Calculations on CsMnPdF5 (#74) with PBE+U yield an a-axis length of 6.790 Å, a unit-cell parameter b of 7.806 Å and a c-axis length of 10.92 Å.
Calculations on LuCu5 (F-43m) (+2% biaxial strain in the (001) plane) with GGA-PBE yield a density of states N(E) averaged over approximately EF ± 0.2 eV of 0.520 states/eV per atom.
Calculations on Cs3MnCu2F9 (#123) with PBE+U yield a volume per atom of 15.9 Å^3/atom.
With GGA-PBEsol, we obtain for LaFe2 (#227) (magnetic ordering: ferromagnetic) a total magnetic moment per atom of 1.17 μB per atom.
Calculations on La2MnSnO6 (#12) with GGA-PBEsol yield a maximum spin magnetic moment on a single atom of 3.967 Bohr magnetons.
Calculations on NbW3S7Se (P3m1) (+1.6% uniaxial strain along [11-20], other dimensions held) with GFN1-xTB (tight binding) yield a calculated energy gap of 0.00 eV.
With SevenNet-0+D3(BJ) (machine-learned potential), we obtain for Mg2Cd2Zn3Se7 (#160) a shear modulus (VRH average) of 15.48 GPa, a Hill-averaged Young's modulus of 42.40 GPa, a C11 of 78.07 GPa, a C12 of 42.32 GPa, a C13 of 38.77 GPa and a C33 of 92.01 GPa.
Calculations on ordered GeSe0.875Te0.125 (#12) with GGA-PBEsol yield a volume per atom of 21.9 Å^3/atom.